{"formula": "hydrogenated amorphous silicon, with 10% H (modelled as H12Si108)", "case": "one Ar atom, at one cell's bottleneck, in a ring of 11 Si atoms, centred 1.8 Å from the nearest atom of the undisturbed glass, closest contact Ar to H 2.40 Å", "xc": "transition-state theory on r2SCAN+rVV10", "remark": "not checked against measurements; a learned potential made the glass; bonds of the glass change; uncertain by an order of magnitude or more; a real film may be far more permeable", "log10 permeability coefficient (mol m⁻¹ s⁻¹ Pa⁻¹) for that cell at 25 °C, dilute gas": -85.7, "log10 permeability coefficient (mol m⁻¹ s⁻¹ Pa⁻¹) for that cell at 200 °C, dilute gas": -59.3, "log10 permeability coefficient (mol m⁻¹ s⁻¹ Pa⁻¹) for that cell at 400 °C, dilute gas": -45.9}
{"formula": "low-density a-SiO2", "case": "one Kr atom", "xc": "transition-state theory on rev-vdW-DF2 on r2SCAN+rVV10 geometries", "remark": "not checked against measurements; the glass is a bond-switching model; uncertain by an order of magnitude or more; a real film may be far more permeable", "base-10 logarithm of the dilute-gas permeability P in mol/(m s Pa) at 200 °C, median across 5 cells": -16.7, "base-10 logarithm of the dilute-gas permeability P in mol/(m s Pa) at 400 °C, median across 5 cells": -15.8, "base-10 logarithm of the dilute-gas permeability P in mol/(m s Pa) at 900 °C, median across 5 cells": -14.9}
{"formula": "Al2SiO5 (amorphous)", "case": "one He atom, single-cell bottleneck in a ring containing 3 aluminum, 3 silicon and 6 oxygen atoms, center-to-nearest-atom distance 1.84 Å in the pristine glass, closest approach 2.15 Å between He and O", "xc": "transition-state theory on r2SCAN+rVV10", "remark": "not checked against measurements; a learned potential made the glass; uncertain by an order of magnitude or more; a real film may be far more permeable", "log10 permeability coefficient (mol m⁻¹ s⁻¹ Pa⁻¹) for that cell at 25 °C, dilute gas": -28.2, "log10 permeability coefficient (mol m⁻¹ s⁻¹ Pa⁻¹) for that cell at 200 °C, dilute gas": -22.7, "log10 permeability coefficient (mol m⁻¹ s⁻¹ Pa⁻¹) for that cell at 400 °C, dilute gas": -19.9, "log10 permeability coefficient (mol m⁻¹ s⁻¹ Pa⁻¹) for that cell at 900 °C, dilute gas": -17.1}
{"formula": "organosilicate glass (SiCOH) with one methyl group to three Si (modelled as Si30C10O55H30)", "case": "one H2O molecule, at one cell's bottleneck, in a ring of 10 Si and 10 O atoms, centred 2.58 Å from the nearest atom of the undisturbed glass, closest contact H to O 1.86 Å", "xc": "transition-state theory on r2SCAN+rVV10", "remark": "not checked against measurements; the glass is a bond-switching model; may hold only below about 10^4 Pa; uncertain by an order of magnitude or more; a real film may be far more permeable", "log10 permeability coefficient (mol m⁻¹ s⁻¹ Pa⁻¹) for that cell at 25 °C, dilute gas": -15.5}
{"formula": "Nb2O5 (amorphous)", "case": "one Ar atom, at the bottleneck of one simulation cell, within a ring of 7 Nb and 7 O, centered 1.84 Å from the nearest atom of the unperturbed glass, shortest contact Ar···O 2.46 Å", "xc": "transition-state theory on r2SCAN+rVV10", "remark": "not checked against measurements; a learned potential made the glass; bonds of the glass change; uncertain by an order of magnitude or more; a real film may be far more permeable", "log10 permeability coefficient (mol m⁻¹ s⁻¹ Pa⁻¹) for that cell at 25 °C, dilute gas": -54.9, "log10 permeability coefficient (mol m⁻¹ s⁻¹ Pa⁻¹) for that cell at 200 °C, dilute gas": -39.8, "log10 permeability coefficient (mol m⁻¹ s⁻¹ Pa⁻¹) for that cell at 400 °C, dilute gas": -32.2}
{"formula": "trigonally bonded (sp²) a-BN", "case": "one Kr atom", "xc": "transition-state theory on r2SCAN on r2SCAN+rVV10 geometries", "remark": "not checked against measurements; the glass is a bond-switching model; uncertain by an order of magnitude or more; a real film may be far more permeable", "base-10 logarithm of the dilute-gas permeability P in mol/(m s Pa) at 25 °C, median across 5 cells": -100.7, "base-10 logarithm of the dilute-gas permeability P in mol/(m s Pa) at 200 °C, median across 5 cells": -68.9, "base-10 logarithm of the dilute-gas permeability P in mol/(m s Pa) at 400 °C, median across 5 cells": -52.7}
{"formula": "amorphous SiOCN with 11 at.% H (Si40O40N18C10H14 model)", "case": "one Kr atom, one cell's bottleneck, ring composition 11 Si, 2 C, 2 N, 7 O, center 2.29 Å from the nearest unperturbed host atom, shortest guest–host distance 2.47 Å (Kr–H)", "xc": "transition-state theory on r2SCAN+rVV10", "remark": "not checked against measurements; the glass is a bond-switching model; uncertain by an order of magnitude or more; a real film may be far more permeable", "log10 permeability coefficient (mol m⁻¹ s⁻¹ Pa⁻¹) for that cell at 200 °C, dilute gas": -20.2, "log10 permeability coefficient (mol m⁻¹ s⁻¹ Pa⁻¹) for that cell at 400 °C, dilute gas": -18.4}
{"formula": "fluorosilicate glass (SiOF) with 7% F (modelled as Si36F8O68)", "case": "one NH3 molecule, at one cell's bottleneck, centred 2.37 Å from the nearest atom of the undisturbed glass, closest contact H to F 1.89 Å", "xc": "transition-state theory on r2SCAN+rVV10", "remark": "not checked against measurements; the glass is a bond-switching model; may hold only below about 10^5 Pa; uncertain by an order of magnitude or more; a real film may be far more permeable", "log10 permeability coefficient (mol m⁻¹ s⁻¹ Pa⁻¹) for that cell at 25 °C, dilute gas": -15.8}
{"formula": "Si4O5N2 (amorphous)", "case": "one triplet O2 molecule", "xc": "transition-state theory on r2SCAN+rVV10", "remark": "not checked against measurements; a learned potential made the glass; the search can miss sites where the gas takes an electron or reacts; uncertain by an order of magnitude or more; a real film may be far more permeable", "base-10 logarithm of the dilute-gas permeability P in mol/(m s Pa) at 25 °C, median across 5 cells": -36.6, "base-10 logarithm of the dilute-gas permeability P in mol/(m s Pa) at 200 °C, median across 5 cells": -28.7, "base-10 logarithm of the dilute-gas permeability P in mol/(m s Pa) at 400 °C, median across 5 cells": -24.7, "base-10 logarithm of the dilute-gas permeability P in mol/(m s Pa) at 900 °C, median across 5 cells": -20.4}
{"formula": "a-SiC:H with 42 at.% H (modeled as Si40C44H60)", "case": "one NH3 molecule", "xc": "transition-state theory on rev-vdW-DF2 on r2SCAN+rVV10 geometries", "remark": "not checked against measurements; the glass is a bond-switching model; uncertain by an order of magnitude or more; a real film may be far more permeable; in some cells a lower path may be missing", "base-10 logarithm of the dilute-gas permeability P in mol/(m s Pa) at 25 °C, median across 5 cells": -40.4, "base-10 logarithm of the dilute-gas permeability P in mol/(m s Pa) at 200 °C, median across 5 cells": -31.4, "base-10 logarithm of the dilute-gas permeability P in mol/(m s Pa) at 400 °C, median across 5 cells": -26.8}
{"formula": "porous carbon-doped oxide (SiCOH) with a methyl-to-silicon ratio of 2:3 (Si27C18O45H54 supercell)", "case": "one Ne atom, bottleneck of one cell, d(center–nearest atom) = 2.69 Å in the unperturbed host, guest–host d_min = 2.71 Å for Ne···H", "xc": "transition-state theory on r2SCAN+rVV10", "remark": "not checked against measurements; the glass is a bond-switching model; may be far too high, as there is hardly a barrier; a lower path may be missing; the top is approximate, as no saddle converged; uncertain by an order of magnitude or more; a real film may be far more permeable", "log10 permeability coefficient (mol m⁻¹ s⁻¹ Pa⁻¹) for that cell at 25 °C, dilute gas": -11.7, "log10 permeability coefficient (mol m⁻¹ s⁻¹ Pa⁻¹) for that cell at 200 °C, dilute gas": -11.9, "log10 permeability coefficient (mol m⁻¹ s⁻¹ Pa⁻¹) for that cell at 400 °C, dilute gas": -11.9}
{"formula": "amorphous SiO2 (OH/Si = 1/6, modeled as Si36O75H6)", "case": "one Kr atom, at the bottleneck of one simulation cell, within a ring of 9 Si and 9 O, centered 2.09 Å from the nearest atom of the unperturbed glass, shortest contact Kr···O 2.74 Å", "xc": "transition-state theory on r2SCAN+rVV10", "remark": "not checked against measurements; the glass is a bond-switching model; uncertain by an order of magnitude or more; a real film may be far more permeable", "log10 permeability coefficient (mol m⁻¹ s⁻¹ Pa⁻¹) for that cell at 200 °C, dilute gas": -33.8, "log10 permeability coefficient (mol m⁻¹ s⁻¹ Pa⁻¹) for that cell at 400 °C, dilute gas": -28.0}
{"formula": "amorphous SiBCN with 8 at.% H (Si28B24N54C8H10 model)", "case": "one NH3 molecule, bottleneck in one cell, ring of 3 Si + 4 B + 1 C + 6 N, center 1.67 Å from the closest atom of the pristine glass, closest contact d(H–N) = 1.84 Å", "xc": "transition-state theory on r2SCAN+rVV10", "remark": "not checked against measurements; the glass is a bond-switching model; may hold only below about 10^-8 Pa; for the intact gas, which may also react with the glass; a lower path may be missing; uncertain by an order of magnitude or more; a real film may be far more permeable", "log10 permeability coefficient (mol m⁻¹ s⁻¹ Pa⁻¹) for that cell at 25 °C, dilute gas": -44.8}
{"formula": "Si2N2O (amorphous)", "case": "one triplet O2 molecule", "xc": "transition-state theory on rev-vdW-DF2 on r2SCAN+rVV10 geometries", "remark": "not checked against measurements; a learned potential made the glass; the search can miss sites where the gas takes an electron or reacts; for the intact gas, which may also react with the glass; uncertain by an order of magnitude or more; a real film may be far more permeable; in some cells the gas is partly an ion, which semilocal DFT favours, or the gas reacts beyond the saddle, or another electronic state may be lower, or some of the gas's spin passes to the glass", "base-10 logarithm of the dilute-gas permeability P in mol/(m s Pa) at 25 °C, median across 5 cells": -71.3, "base-10 logarithm of the dilute-gas permeability P in mol/(m s Pa) at 200 °C, median across 5 cells": -50.8, "base-10 logarithm of the dilute-gas permeability P in mol/(m s Pa) at 400 °C, median across 5 cells": -40.4, "base-10 logarithm of the dilute-gas permeability P in mol/(m s Pa) at 900 °C, median across 5 cells": -29.7}
{"formula": "amorphous Al2O3", "case": "one H2O molecule, at one cell's bottleneck, centred 1.7 Å from the nearest atom of the undisturbed glass, closest contact H to O 1.87 Å", "xc": "transition-state theory on r2SCAN+rVV10", "remark": "not checked against measurements; a learned potential made the glass; for the intact gas, which may also react with the glass; the gas reacts beyond the saddle; a lower path may be missing; uncertain by an order of magnitude or more; a real film may be far more permeable", "log10 permeability coefficient (mol m⁻¹ s⁻¹ Pa⁻¹) for that cell at 200 °C, dilute gas": -38.6, "log10 permeability coefficient (mol m⁻¹ s⁻¹ Pa⁻¹) for that cell at 400 °C, dilute gas": -32.0}
{"formula": "amorphous Si3N4", "case": "one Ne atom, at one cell's bottleneck, in a ring of 6 Si and 6 N atoms, centred 1.69 Å from the nearest atom of the undisturbed glass, closest contact Ne to N 2.15 Å", "xc": "transition-state theory on r2SCAN+rVV10", "remark": "not checked against measurements; a learned potential made the glass; bonds of the glass change; the top is approximate, as no saddle converged; uncertain by an order of magnitude or more; a real film may be far more permeable", "log10 permeability coefficient (mol m⁻¹ s⁻¹ Pa⁻¹) for that cell at 25 °C, dilute gas": -89.4, "log10 permeability coefficient (mol m⁻¹ s⁻¹ Pa⁻¹) for that cell at 200 °C, dilute gas": -61.5, "log10 permeability coefficient (mol m⁻¹ s⁻¹ Pa⁻¹) for that cell at 400 °C, dilute gas": -47.3, "log10 permeability coefficient (mol m⁻¹ s⁻¹ Pa⁻¹) for that cell at 900 °C, dilute gas": -33.0}